AM05 run on Ni₃Pt₂Fe₂ in I4/mmm, No. 139 finished: DOS within ~0.2 eV of EF = 1.718 states/eV per atom, spin polarization near the Fermi level = -9.88 %, highest spin magnetic moment among all atomic sites = 2.849 μB
DFT (LDA) run on HfBaP₂ in R3̄m, No. 166, at a pressure of 1.5 GPa finished: DOS within ~0.2 eV of EF = 0.202 states/eV per atom, average vF = 5.825 10⁵ m/s
DFT (PBEsol) run on Co₃RuSi₄ in R3, No. 146, [11̄00], [0001] shear strain component = +1.8% finished: DOS within ~0.2 eV of EF = 0.603 states/eV per atom, spin polarization near the Fermi level = -36.17 %, highest spin magnetic moment among all atomic sites = 0.248 μB, E_strain = 1.247 meV atom⁻¹, shearing stress = 1.986 GPa
DFT (PBE) run on Ag₂NiMn in P4/mmm, No. 123, constrained to the MnNiZn₂ lattice finished: DOS within ~0.2 eV of EF = 0.583 states/eV per atom, average vF = 4.301 10⁵ m/s, spin polarization near the Fermi level = -44.08 %, highest spin magnetic moment among all atomic sites = 3.539 μB